Calculated properties

[GGA-PBEsol] MgO:Be (rock salt, 2 Be_Mg in 16 f.u.), one quasi-random cell, (111) film at +1% biaxial strain, space group P1 (remark: not checked against measurements): lowest non-acoustic phonon frequency at the gamma point (32-atom cell, LO-TO splitting omitted) = 191 1/cm, highest zone-centre optical phonon frequency in the 32-atom cell without LO-TO splitting = 853 1/cm